{"compound": "Hf2InAl", "space_group": "No. 123", "method": "DFT-r2SCAN", "E_f [eV atom⁻¹]": -0.30}
{"compound": "Sc2Rh5GaB2", "space_group": "No. 127", "method": "DFT-r2SCAN", "E_f [eV atom⁻¹]": -0.96}
{"compound": "La4MnSe7", "space_group": "No. 8", "method": "r2SCAN+rVV10", "E_f [eV atom⁻¹]": -2.05}
{"compound": "AgAuNb2Se4", "space_group": "No. 164", "method": "DFT-r2SCAN", "E_f [eV atom⁻¹]": -0.69}
{"compound": "Rb2VS3", "space_group": "No. 12", "method": "r2SCAN+rVV10", "E_f [eV atom⁻¹]": -1.40}
{"compound": "Cs3Tl2Br9", "space_group": "P-3m1", "method": "r2SCAN+rVV10", "E_f [eV atom⁻¹]": -1.28}
{"compound": "Y3GaS", "space_group": "No. 63", "method": "r2SCAN+rVV10", "E_f [eV atom⁻¹]": -1.26}
{"compound": "TlMgNpCl6", "space_group": "P-31c", "method": "r2SCAN+rVV10", "E_f [eV atom⁻¹]": -2.07}
{"compound": "Cs2MnI6", "space_group": "Fm-3m", "method": "r2SCAN+U+rVV10", "E_f [eV atom⁻¹]": -1.05}
{"compound": "La2In3Ga", "space_group": "Pmm2", "method": "DFT-r2SCAN", "E_f [eV atom⁻¹]": -0.67}
{"compound": "AgNb(PO4)2", "space_group": "No. 12", "method": "DFT-r2SCAN", "E_f [eV atom⁻¹]": -2.27}
{"compound": "Cs5InCl6", "space_group": "No. 12", "method": "r2SCAN+rVV10", "E_f [eV atom⁻¹]": -2.06}
{"compound": "Mg5AgAl", "space_group": "C2/c", "method": "DFT-r2SCAN", "E_f [eV atom⁻¹]": -0.01}
{"compound": "YNiRhGe2", "space_group": "No. 119", "method": "DFT-r2SCAN", "E_f [eV atom⁻¹]": -0.79}
{"compound": "Sc6Ir5Pd", "space_group": "No. 65", "method": "DFT-r2SCAN", "E_f [eV atom⁻¹]": -1.09}
{"compound": "ScTi", "space_group": "Pmmn", "method": "DFT-r2SCAN", "E_f [eV atom⁻¹]": 0.08}
{"compound": "Hf6MnRu5", "space_group": "No. 71", "method": "DFT-r2SCAN", "E_f [eV atom⁻¹]": -0.72}
{"compound": "Ba3Ru2O7", "space_group": "No. 65", "method": "r2SCAN+rVV10", "E_f [eV atom⁻¹]": -2.20}
{"compound": "Ba2Zn6Ge3", "space_group": "No. 189", "method": "DFT-r2SCAN", "E_f [eV atom⁻¹]": -0.36}
{"compound": "HfZrFe2Ir2Al2", "space_group": "No. 115", "method": "DFT-r2SCAN", "E_f [eV atom⁻¹]": -0.68}
{"compound": "Mg2TiO4", "space_group": "No. 5", "method": "DFT-r2SCAN", "E_f [eV atom⁻¹]": -3.15, "experiment": "Mg2TiO4 (Fd-3m): formation enthalpy -2165 kJ/mol (298 K)"}
{"compound": "HfRhPdAl", "space_group": "No. 216", "method": "DFT-r2SCAN", "E_f [eV atom⁻¹]": -0.93}
{"compound": "InMoO4", "space_group": "No. 164", "method": "r2SCAN+U", "E_f [eV atom⁻¹]": -1.81}
{"compound": "FeCoNiAl", "space_group": "No. 216", "method": "DFT-r2SCAN", "E_f [eV atom⁻¹]": -0.38}